Calculated properties

Task: estimate the r²SCAN+rVV10 result for trigonal F6 Li3 Tl1 in P31c.
Answer: average volume per atom 10.7 Å³/atom

Q: What does HSE06 give for cubic K2 S3 Sn2 in I2<sub>1</sub>3?
A: The computed band gap E<sub>g</sub> is 1.54 eV.